Computed values

Ba2BiAlTe2Se3 (Pnma) by DFT-r2SCAN -> net moment 0.00 μB/atom
La6MgCo2 (Immm) by DFT-r2SCAN -> net moment 0.00 μB/atom